Computed values

trigonal ordered In0.625Ga0.375S [P3m1, #156] | rev-vdW-DF2 | m_e* 0.15 m_e